[r2SCAN+rVV10] single Sc atom on free-standing monolayer 1H-WSe2 with a V_WSe3 vacancy complex (one W and three neighbouring Se, cut from the upper face), at the saddle point for penetration through the sheet: z − z_mid, with z_mid the mid-plane of the sheet = -0.74 Å, Bader charge of Sc = 1.58 e, atomic moment of scandium by Hirshfeld analysis = 0.01 μ_B, net spin moment = 1 μ_B, minimum Sc–Se distance = 2.53 Å, minimum Sc–W distance = 2.93 Å
[r2SCAN+rVV10] single Cs atom on free-standing monolayer 1H-WS2 with a V_WS3 vacancy complex (one W and three neighbouring S, cut from the upper face), adatom binding site reached from the lower side (remark: this method missed its lab check): z − z_mid, with z_mid the mid-plane of the sheet = -3.72 Å
[r2SCAN+rVV10] single Cd atom on S-deficient freestanding monolayer 1H-WS2, two neighbouring S atoms removed from the top surface, adatom binding site reached from the lower side (remark: this method missed its lab check): z − z_mid, with z_mid the mid-plane of the sheet = -4.47 Å
[r2SCAN+rVV10] single V atom on Se-deficient freestanding monolayer 1H-WSe2, two neighbouring Se atoms removed from the top surface, adatom binding site reached from the lower side (remark: this method missed its lab check): z − z_mid, with z_mid the mid-plane of the sheet = -3.08 Å
[r2SCAN+rVV10] one V atom on free-standing monolayer GaS with one S vacancy in the upper face, at its deepest site: z − z_mid, with z_mid the mid-plane of the sheet = 0.06 Å, Bader charge of V = 0.79 e, atomic moment of vanadium by Hirshfeld analysis = 0.93 μ_B, net spin moment = 1 μ_B, minimum V–Ga distance = 2.40 Å, minimum V–S distance = 2.57 Å
[r2SCAN+rVV10] one Cs atom on free-standing monolayer 1H-MoSe2 with O in place of one Se of the upper face, at the transition state for passing through: z − z_mid, with z_mid the mid-plane of the sheet = -0.32 Å, Bader charge of Cs = 0.63 e, atomic moment of cesium by Hirshfeld analysis = 0.06 μ_B, net spin moment = 1 μ_B, minimum Cs–O distance = 2.44 Å, minimum Cs–Mo distance = 2.52 Å
[rev-vdW-DF2] one Zr atom on suspended single-layer 1H-TaS2 with one O substituting for S on the upper side, at the saddle point for penetration through the sheet: z − z_mid, with z_mid the mid-plane of the sheet = 1.89 Å, Bader charge of Zr = 2.01 e, atomic moment of zirconium by Hirshfeld analysis = 0.00 μ_B, net spin moment = 0.0 μ_B, minimum Zr–O distance = 1.96 Å, minimum Zr–S distance = 2.49 Å